{"formula": "Cu1 O1", "sg": "P42/mmc, No. 131", "case": "(101) surface, 7.6 Å film", "xc": "PBE", "DOS within ~0.2 eV of EF [states/eV per atom]": 0.696}
{"formula": "Ag1 Cu1", "sg": "C2/m, No. 12", "case": "(001) surface, 8.6 Å film", "xc": "vdW-DF-C09", "DOS within ~0.2 eV of EF [states/eV per atom]": 0.306}
{"formula": "Ir1 O5 W1", "sg": "Amm2, No. 38", "case": "(110) surface, 4.1 Å film", "xc": "r2SCAN", "DOS within ~0.2 eV of EF [states/eV per atom]": 0.342}
{"formula": "Au1 In2 Sb2", "sg": "P2/c, No. 13", "xc": "PBEsol", "DOS within ~0.2 eV of EF [states/eV per atom]": 0.378}
{"formula": "C2 Cr1 Mo1", "sg": "P-3m1, No. 164", "case": "(10-10) surface, 9.7 Å film", "xc": "rev-vdW-DF2", "remark": "doubtful", "DOS within ~0.2 eV of EF [states/eV per atom]": 0.546}
{"formula": "Ge2 La1 Pd2", "sg": "I4/mmm, No. 139", "case": "(100) surface, 4.3 Å film", "xc": "PBE", "DOS within ~0.2 eV of EF [states/eV per atom]": 0.833}
{"formula": "Co1 Fe1", "sg": "C2/m, No. 12", "case": "(100) surface, 8.5 Å film", "xc": "PW91", "DOS within ~0.2 eV of EF [states/eV per atom]": 0.979, "spin polarization around the Fermi energy [%]": -69.12, "largest on-site spin moment [Bohr magnetons]": 2.852}
{"formula": "Co1 Pd1", "sg": "R-3m, No. 166", "case": "(11-20) surface, 5.3 Å film", "xc": "PBEsol", "DOS within ~0.2 eV of EF [states/eV per atom]": 1.235, "spin polarization around the Fermi energy [%]": -77.55, "largest on-site spin moment [Bohr magnetons]": 2.005}